Computed values

[r2SCAN] Rb4HCl3 (Cmmm), at 6 GPa: orientationally averaged electronic relative permittivity εr,∞ = 2.565, n∞ (orientational average) = 1.601
[r2SCAN+D3(BJ)] SnHg2Zn2Te5 (R3m): orientationally averaged effective hole mass (harmonic average) = 0.256 m0
[r2SCAN] Sr2AlAsO6 (Fm-3m): softest optical mode frequency at q = 0 (negative if unstable) = 131.7 1/cm, orientationally averaged electronic relative permittivity εr,∞ = 3.790, n∞ (orientational average) = 1.947, birefringence Δn (ne − no) = 0.000
[PET-MAD-S 1.6+D3(BJ) (machine-learned potential)] Ca2PN3 (Cmc21): bulk modulus = 131 GPa